formula & space group & theory & result \\
\hline
Lu2CH2 & P-3m1, #164 & DFT (r2SCAN) & occupied H 1s band center relative to the Fermi level -4.71 eV \\
BaLaMnSe3 & Cmcm, #63 & r2SCAN+rVV10 & occupied Mn 3d band center relative to the Fermi level -3.78 eV; occupation n_4p per Se atom 4.9; occupied Se 4p band center relative to the Fermi level -4.16 eV \\